1. Cr2Fe3B4 (space group Immm): a learned potential, at 300 K with vibrations, on a structure that the potential relaxed and DFT didn't volume at 300 K with vibrations by a learned potential 8.89 Å³ per atom
2. Bi1 Dy2 Pb1 Pd3 (space group R3m, #160): a learned potential, at 300 K with vibrations, on a structure that the potential relaxed and DFT didn't volume at 300 K with vibrations by a learned potential 21.82 Å³ per atom
3. Li4 P2 Zn1 (space group R3m, #160): a learned potential, at 300 K with vibrations, on a structure that the potential relaxed and DFT didn't volume at 300 K with vibrations by a learned potential 14.80 Å³ per atom
4. Ge1 Y1 (space group Pnma, #62): a learned potential, at 300 K with vibrations, on a structure that the potential relaxed and DFT didn't volume at 300 K with vibrations by a learned potential 25.15 Å³ per atom
5. B1 Si3 Zr5 (space group P63/mcm, #193): a learned potential, at 300 K with vibrations, on a structure that the potential relaxed and DFT didn't volume at 300 K with vibrations by a learned potential 17.32 Å³ per atom
6. Sm2AlGe2 (space group P4/mbm): a learned potential, at 300 K with vibrations, on a structure that the potential relaxed and DFT didn't volume at 300 K with vibrations by a learned potential 22.06 Å³ per atom
7. Cu3 P2 Zn1 (space group Pn-3m, #224): a learned potential, at 300 K with vibrations, on a structure that the potential relaxed and DFT didn't volume at 300 K with vibrations by a learned potential 14.51 Å³ per atom
8. skutterudite SrRu4Sb12: a learned potential, at 300 K with vibrations, on a structure that the potential relaxed and DFT didn't volume at 300 K with vibrations by a learned potential 23.72 Å³ per atom
9. Ti2PbC MAX phase: a learned potential, at 300 K with vibrations, on a structure that the potential relaxed and DFT didn't volume at 300 K with vibrations by a learned potential 15.40 Å³ per atom
10. La1 O3 Tb1 (space group P3m1, #156): a learned potential, at 300 K with vibrations, on a structure that the potential relaxed and DFT didn't volume at 300 K with vibrations by a learned potential 15.17 Å³ per atom
11. Y3Ru (space group Pnma): a learned potential, at 300 K with vibrations, on a structure that the potential relaxed and DFT didn't volume at 300 K with vibrations by a learned potential 26.57 Å³ per atom
12. Os1 Sb1 Ta1 (space group F-43m, #216): a learned potential, at 300 K with vibrations, on a structure that the potential relaxed and DFT didn't volume at 300 K with vibrations by a learned potential 19.67 Å³ per atom
13. Br1 Cu5 Te2 (space group Pnma, #62): a learned potential, at 300 K with vibrations, on a structure that the potential relaxed and DFT didn't volume at 300 K with vibrations by a learned potential 19.08 Å³ per atom
14. La3 Sb5 Ti1 (space group P63/mcm, #193): a learned potential, at 300 K with vibrations, on a structure that the potential relaxed and DFT didn't volume at 300 K with vibrations by a learned potential 27.43 Å³ per atom
15. Ge1 Ir3 Mg2 (space group P63/mmc, #194): a learned potential, at 300 K with vibrations, on a structure that the potential relaxed and DFT didn't volume at 300 K with vibrations by a learned potential 15.98 Å³ per atom
16. B4 Co1 Mo1 (space group P-6m2, #187): a learned potential, at 300 K with vibrations, on a structure that the potential relaxed and DFT didn't volume at 300 K with vibrations by a learned potential 8.70 Å³ per atom
17. ZrTiGe2 (space group Cmcm): a learned potential, at 300 K with vibrations, on a structure that the potential relaxed and DFT didn't volume at 300 K with vibrations by a learned potential 18.28 Å³ per atom
18. AgCdBr3 (space group R3c): a learned potential, at 300 K with vibrations, on a structure that the potential relaxed and DFT didn't volume at 300 K with vibrations by a learned potential 27.16 Å³ per atom
19. Mn1 Ni3 O4 (space group Cmmm, #65): a learned potential, at 300 K with vibrations, on a structure that the potential relaxed and DFT didn't volume at 300 K with vibrations by a learned potential 9.56 Å³ per atom